When cubic Sc2Pd [Fd-3m] is calculated with r²SCAN, the colour CIELAB (L*) is 77, the colour CIELAB (a*) is -2, the colour CIELAB (b*) is 3 and the colour CIELAB (C*) is 4. When tetragonal CrCo2ZnC [P4/mmm] is calculated with r²SCAN, the colour CIELAB (L*) is 77, the colour CIELAB (a*) is 1, the colour CIELAB (b*) is 4 and the colour CIELAB (C*) is 4. We ran r²SCAN on Ca2Ag3Zn4 [Fmmm] and found that its colour CIELAB (L*) is 91, its colour CIELAB (a*) is 0.00, its colour CIELAB (b*) is 3 and its colour CIELAB (C*) is 3. We ran r²SCAN on monoclinic NiPt3B2 [C2/m] and found that its colour CIELAB (L*) is 77, its colour CIELAB (a*) is 3, its colour CIELAB (b*) is 4 and its colour CIELAB (C*) is 5. When hexagonal PrAuSn [P63/mmc] is calculated with r²SCAN, the colour CIELAB (L*) is 74, the colour CIELAB (a*) is 1, the colour CIELAB (b*) is 10 and the colour CIELAB (C*) is 10. We ran r²SCAN on rhombohedral Mg2Ti2Pt3 [R3m] and found that its colour CIELAB (L*) is 78, its colour CIELAB (a*) is 2, its colour CIELAB (b*) is 10 and its colour CIELAB (C*) is 11. When tetragonal Ba3Ta2O7 [I4/mmm] is calculated with r²SCAN, the colour CIELAB (L*) is 36, the colour CIELAB (a*) is 54, the colour CIELAB (b*) is 23 and the colour CIELAB (C*) is 58. When hexagonal Sr2CaAg6 [P6/mmm] is calculated with r²SCAN, the colour CIELAB (L*) is 85, the colour CIELAB (a*) is 0.00, the colour CIELAB (b*) is 0.00 and the colour CIELAB (C*) is 0.00.